According to SevenNet-0 (machine-learned potential), ScNbO4 (P-4m2, #115) (at 2 GPa) has a volume of 10.6 Å³/atom.
At the PBE level, Ag3In4 (Amm2, #38) shows a density of states within about 0.2 eV of the Fermi level of 0.371 states/eV per atom.
According to LDA, La2YAlO6 (R-3, #148) has an elastic Debye temperature of 388.9 K.
According to PET-MAD-S 1.6+D3(BJ) (machine-learned potential), ordered In0.75Ga0.25Se0.5S0.5 (P3m1, #156) has a bulk modulus of 31 GPa.
At the CHGNet 0.3.0 (machine-learned potential) level, Fe7Ni (Im-3m, #229) (+1.6% biaxial strain parallel to (111)) shows an energy relative to the unstrained cell of 3.852 meV/atom and a mean in-plane stress, positive in tension of 3.200 GPa.
At the LDA level, ordered CdS0.5Se0.5 (P4/mmm, #123) shows a volume of 20.4 Å³/atom.
At the LAK level, Ti3Hf2C2N3 (I4/mmm) (+1.6% biaxial strain in the (001) plane) shows a density of states within about 0.2 eV of the Fermi level of 0.356 states/eV per atom, an energy relative to the unstrained cell of 9.160 meV/atom and a mean in-plane stress, positive in tension of 8.561 GPa.
According to PBEsol, HfTa3O8 (R-3, #148) (at 3 GPa) has a density of states within about 0.4 eV of the Fermi level of 0.631 states/eV per atom.